- AuPSe4 (P-1), As substituting for P, 1 in 6: HSE06+D3(BJ) theoretical largest energy gap near the Fermi level 1.525 eV, theoretical occupied-unoccupied gap 1.525 eV
- rhombohedral MoInF$_{6}$ (R$\bar{3}$, no. 148): CAM-B3LYP theoretical largest energy gap near the Fermi level 6.516 eV, theoretical occupied-unoccupied gap 6.516 eV, largest local magnetic moment (spin contribution) 2.024 μ_B
- orthorhombic W$_{6}$PCl$_{17}$ (Imm2, no. 44): rVV10 theoretical largest energy gap near the Fermi level 0.291 eV, theoretical occupied-unoccupied gap 0.000 eV
- InAlN2 (Pm), C substituting for N (site 2 of 8), 6.25% C: DD-RSH-CAM (remark: doubtful: the run may have ended in a false, metastable or unconverged electronic or spin state) theoretical largest energy gap near the Fermi level 1.063 eV, theoretical occupied-unoccupied gap 0.000 eV, total magnetization of the cell 0.000 μ_B, largest local magnetic moment (spin contribution) 0.000 μ_B [lab value: Al0.5In0.5N (alloy, wurtzite, P63mc): optical gap 2.56 eV (film, sputtered on sapphire, degenerate n-type 10^20-10^21 cm-3, Burstein-Moss shifted)]